First-principles data

Q: What does r2SCAN give for the recoil ejection of Cl from the surface of H-passivated Si0.5Ge0.5(100)-2×1 (one H on every dimer atom) after an uptake of 1.6 HCl/nm² (kick along the outward normal to the Cl atom, which has 1 Cl-Si bond to the surface and is outermost, 1.22 nm² cell at 0 K) (remark: on a coarse k-mesh that may miss the band edges)?
A: The calculated band gap Eg of the slab prior to recoil is 1.73 eV.